First-principles data

A neutral As-on-Ga antisite (As(Ga)) (site 3 of 6) in Ga6AlAs6Sb (#160) (42 atoms/cell) was studied in HSE06, where its computed maximum bandgap in the neighbourhood of the Fermi energy equals 0.601 eV and its computed gap between the highest occupied and lowest unoccupied levels equals 0.601 eV.